{"compound": "ordered Zr0.5Hf0.5O2", "space_group": "Pmmm, orthorhombic", "method": "r2SCAN meta-GGA", "mh* (harmonic average over directions) [m0]": 1.942}
{"compound": "AuKC2N2", "space_group": "R-3m, rhombohedral", "method": "MS2", "mh* (harmonic average over directions) [m0]": 3.214}
{"compound": "C10H6Ga2F4N4", "space_group": "C2/m, monoclinic", "system": "ε_[001] = -1.5%, uniaxial", "method": "rVV10", "remark": "doubtful", "mh* (harmonic average over directions) [m0]": 2.332}
{"compound": "tetragonal CaTiO3", "space_group": "I4/mcm", "system": "+1.5% uniaxial strain along [110]", "method": "DFT (PBEsol)", "remark": "doubtful", "mh* (harmonic average over directions) [m0]": 2.061}
{"compound": "LaAg2SbTe3S", "space_group": "Pm, monoclinic", "system": "constrained to the Na2LaSbTe3S lattice", "method": "r²SCAN+D3(BJ)+SOC", "mh* (harmonic average over directions) [m0]": 0.303}
{"compound": "AlIn2PAs2", "space_group": "P3m1, trigonal", "system": "P = 1.5 GPa", "method": "SCAN", "mh* (harmonic average over directions) [m0]": 0.169}
{"compound": "C6H14P4O4Te2", "space_group": "P-1, triclinic", "system": "biaxially strained by +2.4% in the (001) plane", "method": "DFT-LDA", "mh* (harmonic average over directions) [m0]": 2.317}
{"compound": "Y3GaN4", "space_group": "C2/m, monoclinic", "method": "DFT (PBEsol)", "mh* (harmonic average over directions) [m0]": 0.468}
{"compound": "ordered In0.125Al0.875As", "space_group": "Pmm2, orthorhombic", "method": "SCAN", "remark": "doubtful", "mh* (harmonic average over directions) [m0]": 0.267}
{"compound": "rhodochrosite (manganese carbonate)", "space_group": "R-3c, rhombohedral", "system": "ε_[0001] = -1%, uniaxial", "method": "DFT-LDA", "remark": "doubtful", "mh* (harmonic average over directions) [m0]": 2.847}
{"compound": "YNaRbCsCl6", "space_group": "F-43m, cubic", "method": "DFT-LDA", "remark": "doubtful", "mh* (harmonic average over directions) [m0]": 1.679}
{"compound": "Ge4SeTe3", "space_group": "Pm", "system": "+1.6% uniaxial strain along [100]", "method": "r²SCAN+rVV10", "remark": "doubtful: the gap is so narrow that the bands may be inverted", "mh* (harmonic average over directions) [m0]": 0.127}